{"formula": "ordered AlP0.5As0.5", "sg": "#160", "case": "-3% uniaxial strain along [0001]", "xc": "DFT (PBEsol)", "remark": "without LO-TO splitting", "highest-frequency Γ mode without LO–TO splitting [cm^-1]": 434}
{"formula": "ordered CuIn0.5Ga0.5O2", "sg": "#164", "xc": "DFT (LDA)", "remark": "without LO-TO splitting", "highest-frequency Γ mode without LO–TO splitting [cm^-1]": 744}